rev-vdW-DF2 gives AlH/θ-CuAl$_{2}$(001) (Al-terminated) a net QTAIM charge on the adsorbate of -0.29 e, a ΔΦ upon adsorption (1 adsorbate per 1.46 nm²) of 0.12 eV and a maximum harmonic vibrational wavenumber of the adsorbate of 1168 1/cm.

r²SCAN+rVV10 gives Mo(C6H6)2 adsorbed on TiN(111), with a full layer of NH in the places of the next N (coverage 1.08 per nm², intact) (remark: an idealized termination) a net atoms-in-molecules (Bader) charge on the adsorbate of -0.01 e and an adsorption-induced work function change of 0.05 eV.